{"formula": "VMoS2Te2", "sg": "P-6m2, hexagonal", "xc": "PBE+D3(BJ)", "E_f [eV atom⁻¹]": -0.60}